Calculated properties

| formula | symmetry | case | theory | remark | result |
|---|---|---|---|---|---|
| Sr3ZrAl2O9 | P-3m1 | - | DFT-PBEsol | - | density of electronic states g(E) within roughly 0.4 eV on either side of the Fermi level 0.565 states/eV per atom |
| Mo5Ag | P2/m | - | DFT-PBEsol | - | bulk modulus 241 GPa |
| Ni4Pd2InSn | Amm2 | - | MACE-MPA-0 (machine-learned potential) | - | bulk modulus 142 GPa |
| Ga6PAs5 | R3 | neutral gallium vacancy (site 3 of 4), 24-atom supercell, referenced to the pure elements | DFT-r2SCAN | doubtful | E_f 3.86 eV |